compound & symmetry & system & theory & remark & result \\
\hline
GeSiO$_4$ & I4$_1$md, tetragonal & (110) slab, 6.5 Å thin film & PBEsol & - & ionization energy 8.5 eV \\
elemental silicon & - & (110) slab, H-terminated 9.6 Å slab & PBEsol & - & distance between the film's outermost nuclei other than H 7.657 Å; shortest distance between two atoms other than H 2.345 Å \\
Bi$_2$Sb$_4$Se$_6$Te$_3$ & - & sulfur dopant on a selenium site (S$_{Se}$) (next to 3 Sb) in a sheet, 1-in-12 replacement & HSE06@PBE & - & calculated widest gap near the Fermi level 1.290 eV; calculated gap between filled and empty levels 1.290 eV \\
BiSb3Se2Te4 & Cm & - & PET-OMat-S (machine-learned potential) & without LO-TO splitting & top optical phonon 173 cm-1 \\
CsSrBr$_2$Cl & Pm, monoclinic & - & rev-vdW-DF2 & doubtful & hole mass (harmonic mean over directions) 1.632 m_e \\
SnSiO$_4$ & Cmmm, orthorhombic & (010) slab, 16.1 Å thin film & revTPSS & - & ionization energy 7.1 eV \\
Si4CGe3 & Cm & - & LDA & - & lattice constant a 12.19 Å; lattice constant b 3.667 Å; lattice constant c 6.388 Å; density 4.043 g/cm³; mean distance to the nearest neighbour 2.135 Å; β of the conventional cell 100.1 ° \\
HfSiC$_2$ & Cmc2$_1$, orthorhombic & neutral vacancy on the carbon sublattice (V$_{C}$) (next to 3 Hf and 1 Si), +1.5% biaxial epitaxial strain on (10$\bar{1}$0) (ordered-phase indexing), 32-atom simulation cell & r2SCAN+D3(BJ) & doubtful: the moment doesn't fit the electron count, so bands are partly filled on this k-mesh & net spin moment of the cell 1.125 μB; largest spin moment on one atom 0.067 μB \\
black arsenic & - & ultrathin sheet, 2 layers thick & r2SCAN+D3(BJ) & - & electron affinity 4.0 eV \\
SnGeTe4 & - & sheet & PET-OMat-S (machine-learned potential) & - & energy of formation 0.0 eV/atom \\
LuScSi$_2$O$_7$ & C2, monoclinic & nitrogen dopant on an oxygen site (N$_{O}$) (site 3 of 4), 1-in-21 replacement & PBE & - & lattice constant a 6.680 Å; lattice constant b 8.732 Å; lattice constant c 4.756 Å; mean distance from the doped site to its 2 nearest neighbours 1.703 Å; change in volume per atom 0.559 % \\
InGaSe$_2$ & R3m, rhombohedral & - & PET-OMAD-S+D3(BJ) (machine-learned potential) & without LO-TO splitting & top optical phonon 269 cm-1 \\
Hf$_3$S$_4$Se$_2$ & P$\bar{3}$m1, trigonal & neutral vacancy on the sulfur sublattice (V$_{S}$) (site 2 of 2), 36 atoms per supercell, pure elements as reference & PBE+D3(BJ) & - & defect formation energy 4.3 eV \\
BiInAsSb & R3m, rhombohedral & neutral antisite bismuth on the arsenic sublattice (Bi$_{As}$), 28 atoms per supercell, pure elements as reference & MACE-MPA-0 (machine-learned potential) & - & defect formation energy 0.0 eV \\
Li$_2$IrGa & F$\bar{4}$3m, cubic & zinc dopant on a gallium site (Zn$_{Ga}$), 1-in-8 replacement & r2SCAN & - & lattice constant a 5.938 Å; mean distance from the doped site to its 8 nearest neighbours 2.573 Å; change in volume per atom 0.200 % \\
HfZrSe4 & P21/m & sheet, 2 layers & HSE03 & - & calculated smallest direct gap 0.814 eV \\
Sr2HfTiO6 & I4/m & - & PBE & doubtful & hole mass (harmonic mean over directions) 1.896 m_e \\
HfSnSe4 & P2/m & sheet, 2 layers & r2SCAN & - & density of states within about 0.2 eV of the Fermi level 0.161 states/eV per atom \\
Fe2CoNi & Imm2 & (100) surface, 6.2 Å film & r2SCAN & - & net moment 2.1 μB/atom \\
ZrSnSe$_4$ & P2/m, monoclinic & - & PBE+D3(BJ) & without LO-TO splitting & top optical phonon 244 cm-1 \\
Be$_3$ZnS$_2$Te$_2$ & R3m, rhombohedral & (11$\bar{2}$0) slab, 3.8 Å thin film & PBE & - & surface energy 0.2 J/m2 \\
TiAl2 & Cmmm & (100) surface, 5.9 Å film & PET-OMAD-S (machine-learned potential) & - & surface energy 1.9 J/m2 \\
diiron arsenide & P4/nmm, tetragonal & (100) slab, 8.9 Å thin film & r2SCAN & doubtful & work function 4.7 eV \\
HfZrTi$_2$O$_8$ & P1, triclinic & - & PBE & doubtful: it includes the strain energy of another functional's geometry & energy of mixing from HfTiO4 and ZrTiO4 in the P21 structure -0.175 meV/atom \\